| compound | system | theory | remark | log10 of the uptake selectivity for W(110) over SiO2 (ratio of rates) at 150 °C | log10 of the uptake selectivity for W(110) over SiO2 (ratio of rates) at 250 °C | log10 of the uptake selectivity for W(110) over SiO2 (ratio of rates) at 350 °C |
|---|---|---|---|---|---|---|
| clean W(110) compared with amorphous SiO2 with an OH density of 4.1 nm⁻² | initial uptake of (cyclopentadienyl)tris(dimethylamido)hafnium after the inhibitor butanoic acid (100 Pa; a full layer wherever it stays), precursor at 10 Pa | transition-state theory on r2SCAN+rVV10 (no better than guessing on published processes) | this method missed its lab check on sticking probabilities; first steps on ideal surfaces, not a film's selectivity; one patch of a glass that a learned potential made; the slab has a lower form; this approach missed its lab check on selectivity; uptake on SiO2 is rough; uptake on W(110) is rough | 4.8 | 3.4 | 2.6 |